Computed values

| crystal | symmetry | theory | mean net atomic charge of La from Bader analysis [e] | mean net atomic charge of Ag from Bader analysis [e] | mean net atomic charge of In from Bader analysis [e] | mean net atomic charge of Ga from Bader analysis [e] |
|---|---|---|---|---|---|---|
| LaAgInGa2 | I-4m2, No. 119 | r2SCAN meta-GGA | 1.47 | -0.54 | -0.02 | -0.45 |